Calculated properties

compound  space group  method  V/N [Å3/atom]
K2NaLuF6  I4/m, no. 87  HSE  16
Ba2LaGaTe5  Cmc21  r2SCAN+rVV10  37